When the gas-phase protolysis Ni(CH3O)Cl + CH3OH → Ni(CH3O)2 + HCl is calculated with CCSD(T)//ωB97X-D3(BJ) (remark: the same calculation in ωB97M-V missed its lab check on transition metals' reaction enthalpies; a large T1 diagnostic), the heat of reaction ΔH at 298 K is 67.4 kJ/mol.

We ran PBE0-D3(BJ)//ωB97X-D3(BJ) on the gas-phase proton-transfer reaction PtClI(CO)2 + HI → PtI2(CO)2 + HCl (remark: the same calculation in ωB97M-V missed its lab check on transition metals' reaction enthalpies) and found that its heat of reaction ΔH at 298 K is -49.4 kJ/mol.

When the gas-phase reaction WCl5 + cyclo[OSiH2OSiH2OSiH2OSiH2] → W(OSiH2OSiH2OSiH2OSiH2Cl)Cl4 (second reactant: a molecular model of a siloxane ring of four Si; surface modeled: silica) is calculated with PW6B95-D3(BJ)//ωB97X-D3(BJ) (remark: not checked against measurements; the new group bends back onto the metal, which a surface may not allow; strong spin-orbit coupling is left out), the heat of reaction ΔH at 298 K is -69.5 kJ/mol.

When the gas-phase ligand exchange SiHCl3 + SiH4 → SiH2Cl2 + SiH3Cl is calculated with PW6B95-D3(BJ)//ωB97X-D3(BJ) (remark: not checked against measurements), the heat of reaction ΔH at 298 K is 7.4 kJ/mol.

We ran ωB97M-V//ωB97X-D3(BJ) on the gas-phase abstraction TaH3Cp2 + Br → TaH2Cp2 + HBr (remark: this method missed its lab check on transition metals' reaction enthalpies; strong spin-orbit coupling is left out) and found that its heat of reaction ΔH at 298 K is -99.1 kJ/mol, its Gibbs free energy of the products relative to the reactants at 100 °C and 1 bar is -110.7 kJ/mol, its Gibbs free energy of the products relative to the reactants at 200 °C and 1 bar is -113.8 kJ/mol, its Gibbs free energy of the products relative to the reactants at 300 °C and 1 bar is -116.9 kJ/mol and its Gibbs free energy of the products relative to the reactants at 400 °C and 1 bar is -119.9 kJ/mol.

When the gas-phase proton-transfer reaction WO2(CH3O)Cl + CH3OH → WO2(CH3O)2 + HCl is calculated with CCSD(T)//ωB97X-D3(BJ) (remark: the same calculation in ωB97M-V missed its lab check on transition metals' reaction enthalpies), the heat of reaction ΔH at 298 K is 9.4 kJ/mol.

When the gas-phase oxidative addition Ru(acac)2(CO) + N2H4 → Ru(acac)2(NH2)2(CO) (acac: acetylacetonate) is calculated with PBE0-D3(BJ)//ωB97X-D3(BJ) (remark: the same calculation in ωB97M-V missed its lab check on transition metals' reaction enthalpies; a species has a lower, rearranged form), the heat of reaction ΔH at 298 K is -4.5 kJ/mol.

We ran r2SCAN-D4//ωB97X-D3(BJ) on the gas-phase protolysis Rh(acac)(cod) + (CH3)2NNH2 → Rh(CH3N(CH3)NH)(cod) + Hacac (Hacac: acetylacetone (enol), acac: acetylacetonate, cod: 1,5-cyclooctadiene) (remark: the same calculation in ωB97M-V missed its lab check on transition metals' reaction enthalpies) and found that its heat of reaction ΔH at 298 K is 88.1 kJ/mol.

When the gas-phase protolysis Pt(CH3)2(CO)2 + CH3OH → Pt(CH3O)(CH3)(CO)2 + CH4 is calculated with PW6B95-D3(BJ)//ωB97X-D3(BJ) (remark: the same calculation in ωB97M-V missed its lab check on transition metals' reaction enthalpies), the heat of reaction ΔH at 298 K is -19.5 kJ/mol.

We ran CCSD(T)//ωB97X-D3(BJ) on the gas-phase protolysis InCp + HBr → InBr + CpH and found that its heat of reaction ΔH at 298 K is -32.3 kJ/mol.

We ran PW6B95-D3(BJ)//ωB97X-D3(BJ) on the gas-phase ligand exchange Sn(CH3)4 + Si(CH3)3(N(CH3)2) → Sn(N(CH3)2)(CH3)3 + Si(CH3)4 (remark: not checked against measurements) and found that its heat of reaction ΔH at 298 K is 37.6 kJ/mol.

When the gas-phase insertion pathway from Al(CH3)2Cl + SiHCl to Al(SiHClCH3)(CH3)Cl is calculated with PW6B95-D3(BJ)//ωB97X-D3(BJ), the heat of reaction ΔH at 298 K is -188.7 kJ/mol.

When the gas-phase ligand-exchange reaction PtF6 + SiH2Cl2 → PtClF5 + SiH2ClF is calculated with r2SCAN-D4//ωB97X-D3(BJ) (remark: not checked against measurements; strong spin-orbit coupling is left out), the heat of reaction ΔH at 298 K is -116.1 kJ/mol.

When the gas-phase proton-transfer reaction Ta(CH3O)3(NH2)2 + NH3 → Ta(CH3O)2(NH2)3 + CH3OH is calculated with PBE0-D3(BJ)//ωB97X-D3(BJ) (remark: the same calculation in ωB97M-V missed its lab check on transition metals' reaction enthalpies), the heat of reaction ΔH at 298 K is 55.4 kJ/mol.

We ran PW6B95-D3(BJ)//ωB97X-D3(BJ) on the gas-phase ligand-exchange reaction ScBr3 + Al(C2H5)3 → Sc(C2H5)Br2 + Al(C2H5)2Br (remark: not checked against measurements) and found that its heat of reaction ΔH at 298 K is 18.4 kJ/mol.

We ran ωB97M-V//ωB97X-D3(BJ) on the gas-phase abstraction Mo((CH3)3CN)2Cl2 + SiH3 → Mo((CH3)3CN)2Cl + SiH3Cl (remark: this method missed its lab check on transition metals' reaction enthalpies) and found that its heat of reaction ΔH at 298 K is -61.0 kJ/mol, its Gibbs free energy of the products relative to the reactants at 100 °C and 1 bar is -67.5 kJ/mol, its Gibbs free energy of the products relative to the reactants at 200 °C and 1 bar is -69.3 kJ/mol, its Gibbs free energy of the products relative to the reactants at 300 °C and 1 bar is -71.0 kJ/mol and its Gibbs free energy of the products relative to the reactants at 400 °C and 1 bar is -72.7 kJ/mol.

We ran CCSD(T)//ωB97X-D3(BJ) on the gas-phase ligand exchange Sn(CH3)4 + SiH3N(CH3)2 → Sn(N(CH3)2)(CH3)3 + SiH3CH3 (remark: not checked against measurements) and found that its heat of reaction ΔH at 298 K is 27.8 kJ/mol.

We ran CCSD(T)//ωB97X-D3(BJ) on the gas-phase ligand-exchange reaction RuF5 + Al(C2H5)3 → Ru(C2H5)F4 + Al(C2H5)2F (remark: not checked against measurements) and found that its heat of reaction ΔH at 298 K is -354.0 kJ/mol.

We ran PW6B95-D3(BJ)//ωB97X-D3(BJ) on MoI4 + Si2H6 → Mo(SiH3)2I4 (gas phase, oxidative addition) (remark: the same calculation in ωB97M-V missed its lab check on transition metals' reaction enthalpies; a species has a lower, rearranged form) and found that its heat of reaction ΔH at 298 K is 80.6 kJ/mol.

We ran PW6B95-D3(BJ)//ωB97X-D3(BJ) on the gas-phase ligand-exchange reaction InF3 + TiCl4 → InClF2 + TiCl3F (remark: not checked against measurements) and found that its heat of reaction ΔH at 298 K is -83.2 kJ/mol.

We ran PW6B95-D3(BJ)//ωB97X-D3(BJ) on the gas-phase insertion pathway from RuCl4 + SiF2 to Ru(SiClF2)Cl3 (remark: the same calculation in ωB97M-V missed its lab check on transition metals' reaction enthalpies; a ground state's spin is unsure) and found that its heat of reaction ΔH at 298 K is -268.0 kJ/mol.

We ran ωB97M-V//ωB97X-D3(BJ) on the gas-phase ligand exchange Ti(CH3)Cl3 + SiH2Cl2 → TiHCl3 + SiHCl2CH3 (remark: not checked against measurements) and found that its heat of reaction ΔH at 298 K is -2.2 kJ/mol, its Gibbs free energy of the products relative to the reactants at 100 °C and 1 bar is -3.9 kJ/mol, its Gibbs free energy of the products relative to the reactants at 200 °C and 1 bar is -4.4 kJ/mol, its Gibbs free energy of the products relative to the reactants at 300 °C and 1 bar is -4.8 kJ/mol and its Gibbs free energy of the products relative to the reactants at 400 °C and 1 bar is -5.2 kJ/mol.

We ran PBE0-D3(BJ)//ωB97X-D3(BJ) on the gas-phase proton-transfer reaction ReF6 + N2H4 → Re(NH2NH)F5 + HF (remark: the same calculation in ωB97M-V missed its lab check on transition metals' reaction enthalpies; spin-contaminated; strong spin-orbit coupling is left out) and found that its heat of reaction ΔH at 298 K is -96.4 kJ/mol.

We ran r2SCAN-D4//ωB97X-D3(BJ) on the gas-phase addition MoO2Cl2 + SiH3N(CH3)2 → MoO(N(CH3)2)(SiH3O)Cl2 (remark: not checked against measurements) and found that its heat of reaction ΔH at 298 K is -85.8 kJ/mol.